First-principles data

compound; functional; remark; vacancy-mediated migration barrier of substitutional Al on Ru sites along [0001], as an Al–vacancy pair [eV]; Em^[4-510] (Al interstitial/interstitialcy) [eV]
Al diffusion along the Σ7 (21-30)[0001] symmetric tilt grain boundary in hcp Ru; RPBE; "the same calculation in r2SCAN missed its lab check; may depend on the cell's width"; 1.70; 3.16